When the gas-phase reaction [ZrPh4]2 → 2 ZrPh4 is calculated with r2SCAN-D4//PBE0-D3(BJ) (remark: not checked against measurements), the Δ_dissH(298 K) is 72.6 kJ mol⁻¹.
When gaseous NiCl2(cod) (name: dichloro(1,5-cyclooctadiene)nickel) is calculated with PBE0-D3(BJ)//ωB97X-D3(BJ) (remark: not checked against measurements), the first vertical ionization energy is 8.90 eV, the adiabatic ionization potential with rearrangement of the cation is 8.25 eV, the electron affinity at the fixed neutral geometry is 1.78 eV and the AEA is 2.19 eV.
We ran RPBE//rev-vdW-DF2 on TiI2 adsorbed on Al-terminated γ-TiAl(110) (remark: the same calculation in rev-vdW-DF2 missed its lab check; may include the slab's own magnetism) and found that its formation energy E_f with respect to solid titanium and gaseous HI and H2 is -3.28 eV.
We ran HSE on a Na_i center in YAG (Y3Al5O12) (Ia-3d) (remark: this charge state isn't settled) and found that its nearest-neighbour distance dNN of Na (neighbour: O), charge -1 is 2.10 Å.
When the reaction cyclo[CH(Si)CHCHCHCH]* → (Cp)* + Si* on Si-terminated tetragonal MoSi2(112) is calculated with harmonic transition-state theory on rev-vdW-DF2 (remark: this method missed its lab check on barriers), the base-10 logarithm of the forward reaction rate constant in s⁻¹ at 200 °C is 9.5, the base-10 logarithm of the forward reaction rate constant in s⁻¹ at 300 °C is 10.4 and the base-10 logarithm of the forward reaction rate constant in s⁻¹ at 400 °C is 11.0.
When the aqueous cleavage of the Zn-O bond of Zn(OH)(H2O)2-OIn(OH)2(H2O) (a cluster model of an oxide of In, Ga, Zn or Sn, such as IGZO or ITO) by oxalic acid (1 M etchant, 3 more waters treated explicitly, bond from the metal to the incoming group forms first) is calculated with PBE0-D3(BJ)/SMD//B3LYP-D4 (remark: this method missed its lab check; the vibrations don't confirm a saddle; includes the metal's uptake of water; the metal may hold too few waters; forms with a further bridge, which can be much lower, were left out), the ΔG(separated reactants → transition state 2) for forming the Zn–O bond at 25 °C is -69.4 kJ mol⁻¹.
We ran r²SCAN on a Zn atom (bonded to 4 O; 3.61 Å from the defect) at an O vacancy holding two H (charge 0; as two H on metals; the missing O was bonded to 2 Ga and 1 Zn; nearest metals Ga at 1.9 Å, Zn at 2.1 Å, Ga at 2.5 Å, Ga at 3.1 Å and Zn at 3.4 Å) in amorphous InGaZnO4 (remark: such values missed their lab check; a learned potential made the glass) and found that its C_Q(⁶⁷Zn) is 31.5 MHz and its asymmetry ηQ of the quadrupole coupling tensor is 0.67.
When the reaction MoOF4 → MoF4* + O* at a full inhibitor layer of butanethiol (bound by BuSH → C4H9* + S* + ½ H2; 2.7 per nm²) on bare tungsten(110) (1.48 nm² supercell) is calculated with r2SCAN+rVV10 (remark: an unconfirmed saddle; the inhibitors move aside, over an unknown barrier), the r‡(Mo–O) for the reacting atoms is 2.02 Å, the r‡(Mo–W) for the reacting atoms is 2.59 Å and the r‡(O–W) for the reacting atoms is 2.76 Å.
We ran HSE06 ΔSCF on r2SCAN+rVV10 geometries on a C atom (in C2H7NSi; bonded to 3 H and N; one of 2 alike) of the adsorbed product of the step O-H* + O-SiH(NMe2)2* → (O)2SiH(NMe2)* + HNMe2 (earlier: SiH(NMe2)3 binds at O-H and loses NMe2 as HNMe2) on amorphous SiO2 surface with OH at an areal density of 4.1 nm⁻² (at a coverage of 0.69/nm²) (remark: its lab check passed, but had no case like this; one small patch, and a learned potential made the glass; the surface is metastable, as it has a lower form; the product may have lower forms) and found that its C 1s core-level binding energy (CLBE, from the surface's pre-adsorption vacuum level, aligned to one measured peak) is 291.46 eV.
When polar orthorhombic (Pca2_1) Hf0.5Zr0.5O2, Sn on 6.25% of cation sites, uncompensated O vacancies on 3.12% of O sites (zero stress, single Hf15Zr15Sn2O62 SQS, homogeneous polarization switching via the tetragonal phase) is calculated with r2SCAN+rVV10 (remark: the tetragonal structure is distorted), the volume per cation site at the transition state is 33.80 Å3 and the calculated bandgap energy (at the transition state) is 3.0 eV.
When the reaction Ir(acac)3* → Ir(acac)2* + acac* on Ir(111) precovered with 3.7 NH per nm² (1.61 nm² cell, acac: acetylacetonate) is calculated with harmonic transition-state theory on rev-vdW-DF2 (remark: this method missed its lab check on clean surfaces' barriers; the search may have missed a lower arrangement of the layer; may be too fast, as any rise to the separated fragments isn't counted), the base-10 logarithm of the forward reaction rate constant in s⁻¹ at 200 °C is -5.2, the base-10 logarithm of the forward reaction rate constant in s⁻¹ at 300 °C is -2.6, the base-10 logarithm of the forward reaction rate constant in s⁻¹ at 400 °C is -0.7 and the log10 of the reactive uptake coefficient at 300 °C, excluding site blocking by the layer is -11.9.
We ran LDA on r2SCAN+rVV10 geometries on a Pca2_1 Hf0.5Zr0.5O2 (001) slab in vacuum (6 cation layers) (polar axis c, Hf and Zr in alternate planes, with 1 × (O replaced by N on the positive face and H⁺ added on the negative face) per 26 Å² cell) (remark: not checked against measurements; rough, as the bare film leaves this phase) and found that its per-pair energy of placing charges on the bare film's surfaces by reaction with NH3 and elimination of H2O (negative means energetically favourable) is 2.022 eV.
We ran harmonic transition-state theory on RPBE//rev-vdW-DF2 on *Al(CH3)2I → *Al(CH3)2 + *I on Al3Ta(110) (Al-terminated) and found that its base-10 logarithm of the forward reaction rate constant in s⁻¹ at 200 °C is 9.2, its base-10 logarithm of the forward reaction rate constant in s⁻¹ at 300 °C is 9.7, its base-10 logarithm of the forward reaction rate constant in s⁻¹ at 400 °C is 10.0, its log10 of the site-normalized backward rate constant in s⁻¹ at unit coverages, 300 °C is 10.0 and its log10 of the probability of reaction per surface impingement from the gas at 300 °C is -3.2.
When the gas-phase dissociative ionization e⁻ + InMe2(NHtBu) → InMe2⁺ + NHtBu + 2 e⁻ is calculated with r2SCAN-D4//ωB97X-D3(BJ) (remark: not checked against measurements), the thermochemical threshold at 0 K is 8.65 eV.
We ran r2SCAN with HSE06 band edges on interstitial Ti in GaAl7N8 (Cm) (an ordered alloy, in the growth that favours it most, with chemical potentials relative to the elements of -2.6 eV for Ti) (remark: a lower state may be missing; not checked against measurements) and found that its formation energy with the Fermi level at midgap is 7.95 eV.
We ran CCSD(T)//ωB97X-D3(BJ) on the gas-phase dissociation SH(OEt) → SH + OEt (remark: not checked against measurements; a structure keeps a stray imaginary mode) and found that its bond dissociation energy at 0 K is 2.55 eV.